{"formula": "OH/NH-covered β-Si3N4(0001), with 6.0 OH nm⁻² and 6.0 NH nm⁻²", "case": "reaction O-H* + Ru(dmpd)2 → O-Ru(dmpd)* + Hdmpd (Ru(dmpd)2 = bis(2,4-dimethylpentadienyl)ruthenium), A = 1.50 nm², P = 10 Pa", "xc": "transition-state theory on HSE06-D3(BJ)//r²SCAN+rVV10", "remark": "r2SCAN+rVV10 missed its lab check on sticking probabilities; a lower path may exist; the saddle may be that of another motion; the slab has a lower form", "log10 of the net rate per site in s⁻¹ at 150 °C, ignoring competing reactions": -4.5, "log10 of the net rate per site in s⁻¹ at 250 °C, ignoring competing reactions": -3.8, "log10 of the net rate per site in s⁻¹ at 350 °C, ignoring competing reactions": -3.4, "log10 of the net rate per site in s⁻¹ at 450 °C, ignoring competing reactions": -3.0}
{"formula": "Hf0.5Zr0.5O2:Co (6.25 cat%) in the monoclinic P21/c phase with compensating V_O on 3.12% of sites", "case": "0 GPa, Hf15Zr15Co2O62 quasirandom supercell, single configuration", "xc": "DFT-LDA", "remark": "not checked against measurements", "smallest of the three pseudocubic lattice parameters [Å]": 5.076, "bpc (apc ≤ bpc ≤ cpc) [Å]": 5.132, "maximum pseudocubic lattice parameter [Å]": 5.235}
{"formula": "Y,V-codoped polar orthorhombic ZrO2 (Pca2₁) with 3.12% Y and 3.12% V on the cation sites", "case": "σ = 0, Zr30YVO64 SQS (one configuration), monodomain, direction 1 = longest axis, direction 3 = +P defined from the fluorite structure", "xc": "GGA-PBEsol", "remark": "not checked against measurements", "piezoelectric constant e33 [C/m²]": -1.72, "piezoelectric constant e31 [C/m²]": -2.20, "piezoelectric constant e32 [C/m²]": -2.05, "piezoelectric constant e15 [C/m²]": -0.39, "piezoelectric constant e24 [C/m²]": 0.78}
{"formula": "a free-standing (010) film of 8 cation layers cut from polar orthorhombic (Pca21) ZrO2", "case": "polar axis c, with 2 H2O taken up on each face per 27 Å² cell", "xc": "r²SCAN+rVV10", "remark": "not checked against measurements", "average metal–oxygen bond distance for surface O bonded to 4 cations [Å]": 2.18, "average Bader charge of 4-fold coordinated surface O [e]": -1.35, "average bond length d_avg between surface OH and its 1 coordinating cation [Å]": 2.00, "average q_Bader of surface OH bound to 1 cation [e]": -0.66, "average M–OH bond length for surface OH coordinated to 2 cations [Å]": 2.17, "mean net Bader charge of OH bridging 2 cations at the surface [e]": -0.69}
{"formula": "reactant complex of the gas-phase oxygen transfer Ru(PhEt) + N2O → RuO(PhEt) + N2", "case": "triplet; PhEt: ethylbenzene", "xc": "ωB97X-D3(BJ)", "d(Ru–N) of the additional bond between the reactants [Å]": 2.21, "Ru-N Mayer bond order (extra bond between the reactants)": 0.42, "Hirshfeld fragment charge (first reactant) [e]": 0.38, "net spin population on the first reactant fragment": 1.03}
{"formula": "amorphous InGaZnO4 with a low mass density of 5.24 g cm⁻³", "case": "Ga atom (neighbours O at 1.83, 1.86, 1.87 and 1.93 Å; nearest metal Zn at 2.96 Å; 3.72 Å from the defect) at an O vacancy (charge +2; the missing O was bonded to 1 In and 2 Ga; nearest metals Ga at 1.9 Å, Ga at 2.0 Å, In at 2.6 Å, In at 3.0 Å and Zn at 3.5 Å)", "xc": "HSE06 ΔSCF on r²SCAN geometries", "remark": "not checked against measurements; a learned potential made the glass; without the cell's charged background, about 0.2 eV higher per unit of positive charge", "Ga 2p BE shift vs. mean Ga BE of the defect-free film [eV]": 0.66}
{"formula": "a-SiO2 with F coverage of 4.1 nm⁻²", "case": "Al atom (in CH3AlCl; bonded to C and Cl, and to 2 O of the surface) of reacted AlMe2Cl (split into CH3AlCl (on O) and CH3 (on Si)), adsorbed at a surface density of 0.69 × 10¹⁴ per cm²", "xc": "HSE06 ΔSCF on r²SCAN+rVV10 geometries", "remark": "its lab check passed, but had no case like this; one small patch, and a learned potential made the glass; the surface is metastable, as it has a lower form; its calibration, in a metal, may not carry over; other products may be lower", "Al 2p3/2 core-electron binding energy (CEBE) from the adsorbate-free substrate's vacuum level on a scale anchored to one measured line [eV]": 80.40}
{"formula": "bixbyite In2O3", "sg": "Ia-3, no. 206", "case": "V_In-Hf_In, charge -2, on the In site with 6 O at 2.18 Å and the In site with 6 O at 2.13 to 2.23 Å, atom: O with 1 Hf at 2.05 Å and 2 In at 2.07 to 2.11 Å, 2.1 Å from the defect", "xc": "r²SCAN ΔSCF", "remark": "such values missed their lab check", "EB(O 1s) − EB(O 1s, perfect crystal) [eV]": -1.01, "initial-state component of the oxygen 1s XPS chemical shift, referenced to the defect-free host [eV]": -1.25, "screening contribution to the O 1s binding-energy shift with respect to the pristine crystal [eV]": 0.24}
{"formula": "lone Sr atom on a free-standing graphene membrane with a 21.8° tilt grain boundary consisting of pentagons and heptagons", "case": "as adsorbed", "xc": "r²SCAN+rVV10", "q_Bader(Sr) [e]": 1.52, "Hirshfeld atomic spin moment, Sr [μ_B]": 0.00, "total spin moment M_tot [μ_B]": 0, "d_min(Sr–C) [Å]": 2.60}
{"formula": "a-InZnO (In:Zn = 1:3)", "case": "O atom (neighbours Zn at 1.98 Å (which has 4 O), In at 2.10 Å (5 O), In at 2.13 Å (5 O), In at 2.40 Å (6 O)), sample 1, generated by quenching, no defect introduced, smeared by 1 eV, energy axis anchored to the peak position measured for ZnO", "xc": "r²SCAN with half a core hole", "remark": "not checked against measurements; a learned potential made the glass", "σ_peak (O K-edge absorption, 1st of 2 peaks) [Mb]": 0.70, "oxygen K-edge photoabsorption cross section at peak 2 of 2 [Mb]": 1.48}
{"formula": "gas-phase dipolar dissociation e⁻ + CaI → Ca⁺ + I⁻ + e⁻", "xc": "ωB97M-V//ωB97X-D3(BJ)", "remark": "not checked against measurements", "thermodynamic threshold (T = 0 K) [eV]": 5.81}
{"formula": "bare Cu(111) slab", "case": "reaction [C6H5N]H* + SiH3(NiPr2) → [C6H5N]SiH3* + HNiPr2 (SiH3(NiPr2) = (diisopropylamino)silane) at a full inhibitor layer of aniline (bound by aniline → C6H6N* + ½ H2; 5.4 per nm²), A = 1.48 nm², P = 10 Pa", "xc": "transition-state theory on r²SCAN+rVV10", "remark": "not checked against measurements; from a constrained structure, not a true saddle; the final products' energy is unknown; with estimated vibrations", "log10 of the net rate per site in s⁻¹ at 150 °C, ignoring competing reactions": -72.1, "log10 of the net rate per site in s⁻¹ at 250 °C, ignoring competing reactions": -58.6, "log10 of the net rate per site in s⁻¹ at 350 °C, ignoring competing reactions": -49.3}
{"formula": "4H-SiC", "case": "Os_Si, quasi-cubic Si site, spin moment 2 μB in charge state +2 and 1 μB in charge state +1", "xc": "r²SCAN", "remark": "such barriers missed their lab check, and real ones can be far lower", "classical barrier for hole capture at charge state +1 (configuration-coordinate diagram) [eV]": 0.01, "Marcus hole-capture barrier, q = +1 [eV]": 0.01}
{"formula": "the reaction I2* → 2 I* on Al-terminated γ-TiAl(110)", "xc": "harmonic transition-state theory on rev-vdW-DF2", "remark": "this method missed its lab check on barriers; the saddle is mainly another motion than the bond's breaking", "lg(k_fwd/s⁻¹) at 200 °C": 10.8, "lg(k_fwd/s⁻¹) at 300 °C": 11.1, "lg(k_fwd/s⁻¹) at 400 °C": 11.3, "log10 of the reverse rate coefficient in s⁻¹ per surface site at 300 °C, for unit coverages of the reacting species": -3.5, "base-10 logarithm of the reactive sticking coefficient at 300 °C": 0.0}
{"formula": "the reaction Rh(acac)(CO)2(g) → Rh(s) + 13/4 C(s) + 2 CO2(g) + 7/4 CH4(g)", "case": "acac: acetylacetonate", "xc": "RPBE//rev-vdW-DF2", "remark": "this method missed its lab check, putting depositions too far uphill", "E_elec(products) − E_elec(reactants) [eV]": -2.20, "ΔG at 200 °C with each gas at 1 bar [eV]": -3.80, "ΔG at 300 °C with each gas at 1 bar [eV]": -4.10, "ΔG at 400 °C with each gas at 1 bar [eV]": -4.40}
{"formula": "gaseous SrCp2", "case": "name: bis(cyclopentadienyl)strontium", "xc": "ωB97M-V//ωB97X-D3(BJ)", "remark": "not checked against measurements", "vertical IE [eV]": 8.02, "IE_ad [eV]": 7.49, "adiabatic electron affinity (AEA) [eV]": 0.18, "vertical detachment energy of the anion [eV]": 0.30}
{"formula": "PCl3/W(110), clean surface", "case": "intact molecule, surface coverage 0.88 nm^-2", "xc": "r²SCAN+rVV10", "remark": "this method missed its lab check; at best metastable, as a reacted form is lower in r2SCAN+rVV10", "binding energy to the surface (negative if bound) [eV]": -2.60}
{"formula": "GaN", "case": "B_N, charge state +4, off-site B (interstitial–vacancy-like), free-carrier scattering neglected, defect concentration 1×10²⁰ cm⁻³, directionally averaged", "xc": "HSE06 (partly with r²SCAN force constants) + T-matrix and Boltzmann transport", "remark": "the same calculation in r2SCAN missed its lab check on dopants that give free carriers; the defect's scattering is probably a little low; from a small supercell, whose images affect the defect strongly; the force constants are rough", "loss of lattice thermal conductivity (LTC) at 300 K [%]": 77, "additional thermal resistivity at 300 K [m K/kW]": 14}
{"formula": "acetic acid adsorbed on bare β-Ga2O3(010)", "case": "coverage 0.73 per nm², reacted: split into C2H3O2 (on Ga) and H (on O), 1 O-H bond opened", "xc": "ωB97M-V//r²SCAN+rVV10", "remark": "the surface is metastable, as it has a lower form; other products may be lower", "reactive adsorption energy E_ads vs. gas-phase adsorbate (more negative = stronger binding) [eV]": -3.43}
{"formula": "Mo segregant at the Ti-terminated Ru(0001)/TiN(111) coincidence interface", "case": "interfacial solute density of one atom per 1.01 nm², 16:13 surface cells in coincidence at 13.9°, TiN side strained by 0.3% and 0.3%", "xc": "r²SCAN", "remark": "this method missed its lab check; an idealized interface, with no sites tried inside the TiN; the conductor would break within itself first", "Rice-Wang change in cleavage work per impurity atom (negative when embrittling), impurity left on the TiN side of the cleaved interface [eV]": 2.25, "change in ideal work of separation per unit area on solute segregation, solute remaining on the TiN surface [J/m2]": 0.36}
{"formula": "amorphous phase of MgSiO3", "case": "reaction Si-O + HF → Si-F + H-O of one molecule with one Si-O bond, mean value for 3 representative bonds", "xc": "rev-vdW-DF2 on r²SCAN+rVV10 geometries", "remark": "barely checked against measurements; a learned potential made the glass; probably about 0.2 eV too low, to judge by coupled cluster on molecules; the search is unsure in glasses with a metal; many such bonds gave no path; at some sites the attacked bond doesn't fully break; at some sites a higher saddle may lie on the way", "TS energy (relative to the isolated molecule and bare glass) [eV]": 1.43}
{"formula": "HfO2", "sg": "Pca21, no. 29", "case": "Si_Hf-Si_Hf, lowest-energy configuration for each charge state", "xc": "DD-r²SCAN", "remark": "its two charges lie on unlike sites or axes; not checked against measurements", "(0/2-) defect level above the top of the valence band [eV]": 5.07, "shift per unit pressure of the (0/-2) defect level measured from the valence band edge, ET − EV [meV/GPa]": 59, "∂(E_CBM − ε(0/-2))/∂P [meV/GPa]": -47}
{"formula": "AlMe2Cl adsorbed on bare Si(100), with buckled dimers (p(2×2))", "case": "intact molecule, surface coverage 0.85 nm^-2", "xc": "HSE06-D3//r²SCAN+rVV10", "remark": "the same calculation in r2SCAN+rVV10 missed its lab check; partly dissociated, with a bond stretched by over 18%; counts from the monomer, though the vapour can be largely dimers; at best metastable, as a reacted form is lower in r2SCAN+rVV10", "binding energy to the surface (negative if bound) [eV]": -2.12}
{"formula": "thermal ALD of Ru on Ru(0001) from Ru(chd)(CO)3, then O3, then H2", "case": "doses: 10 Pa for 2 s then 100 Pa for 10 s then 100 Pa for 10 s, with 5 s purges, chd: 1,3-cyclohexadiene", "xc": "a mean-field microkinetic model on r²SCAN+rVV10//rev-vdW-DF2 (worse than guessing on published processes)", "remark": "this model missed its lab check; the model has no sink for the precursor's carbon, so any that stays limits growth; no sign that the precursor is stable", "top of the ALD temperature window over a 50 to 400 °C sweep [°C]": 125}
{"formula": "perovskite SrTiO3:Ba (3 Ba_Sr per 4 f.u.)", "case": "lowest arrangement found, (001) film clamped to the lattice of SrMoO3, space group Pm", "xc": "GGA-PBEsol", "remark": "not checked against measurements; for one orientation of the dopants", "deformation energy vs. the unstressed lattice [meV per formula unit]": 0.6, "in-plane stress (σxx + σyy)/2 (tensile positive) [GPa]": -0.5, "biaxial strain (positive = tensile) [%]": -0.37}
{"formula": "Zn5Sr", "sg": "Pnma, no. 62", "case": "r²SCAN geometry, b < c < a setting", "xc": "HSE06 + Boltzmann transport with a constant mean free path", "remark": "the same calculation in r2SCAN missed its lab check", "single-band carrier concentration at 295 K from the absolute value of the mean RH [×10²² cm⁻³]": 1.51, "Hall mobility at 295 K normalized to a 1 nm mean free path [cm²/(V s)]": 2.10}
{"formula": "single N-for-O substitution in an amorphous oxide with cation composition In:Ga:Zn = 2:2:1", "case": "site: O, original bonds: O–Ga 1.83 Å, O–Ga 1.87 Å, O–In 2.19 Å", "xc": "HSE", "remark": "a learned potential made the glass; not checked against measurements, and a related check on crystals missed; the RPA puts such levels lower in energy; one site in one model", "(+/-) defect level below the bottom of the conduction band [eV]": 0.82}
{"formula": "C", "sg": "Fd-3m, no. 227", "case": "uniaxial strain εzz, z ⊥ (100), εxx = εyy = εxy = 0", "xc": "r²SCAN", "volume strain εV in tension at ε = 18% [%]": 18.0, "volume strain εV in tension at ε = 21% [%]": 21.0, "volume strain εV in tension at ε = 24% [%]": 24.0, "volume strain εV in tension at ε = 27% [%]": 27.0, "volume strain εV in tension at ε = 30% [%]": 30.0}
{"formula": "non-crystalline In–Ga–Zn oxide with [In]:[Ga]:[Zn] = 10:1:1", "case": "O atom (bonded to 3 In and 1 Ga; 3.04 Å from the defect) at an O vacancy holding one H (charge +1; as H on metal; the missing O was bonded to 2 In and 1 Ga; nearest metals Ga at 2.0 Å, In at 2.4 Å, In at 2.7 Å, In at 3.1 Å and In at 3.3 Å)", "xc": "r²SCAN", "remark": "not checked against measurements; a learned potential made the glass; without the cell's charged background, about 0.2 eV higher per unit of positive charge; with the core hole its sign may differ", "initial-state ΔBE(O 1s) vs. the O mean in the defect-free film [eV]": 0.32, "initial-state O 1s core-level binding energy shift relative to the same atom in the defect-free structure [eV]": 0.09}
{"formula": "reaction Al(C2H5)(dmap)* → Al(dmap)* + C2H5* on Al/Ni-terminated NiAl(110)", "case": "dmap: 1-dimethylamino-2-propoxide", "xc": "harmonic transition-state theory on r²SCAN+rVV10//rev-vdW-DF2", "remark": "the same calculation in rev-vdW-DF2 missed its lab check on barriers", "lg(k_fwd/s⁻¹) at 200 °C": 2.0, "lg(k_fwd/s⁻¹) at 300 °C": 3.8, "lg(k_fwd/s⁻¹) at 400 °C": 5.1, "log10 of the reverse rate coefficient in s⁻¹ per surface site at 300 °C, for unit coverages of the reacting species": 10.1}
{"formula": "one vanadium atom on an unsupported 1T-SnS2 monolayer with two sulfur vacancies, one on each side, at the closest possible distance", "xc": "rev-vdW-DF2 on r²SCAN+rVV10 geometries", "remark": "the same calculation in r2SCAN+rVV10 missed its lab check; a lower state that displaces an atom of the sheet isn't counted", "−ΔE_ads at the most stable site, relative to the free atom [eV]": 5.64, "energy of the most strongly bound site measured from the adatom state on the pristine sheet [eV]": -0.60}
{"formula": "gaseous SiClBr⁺", "case": "doublet, cation of: bromochlorosilylene", "xc": "ωB97X-D3(BJ)", "harmonic frequency 1 of 3 (lowest to highest) [1/cm]": 157, "harmonic frequency 2 of 3 (lowest to highest) [1/cm]": 464, "harmonic frequency 3 of 3 (lowest to highest) [1/cm]": 686}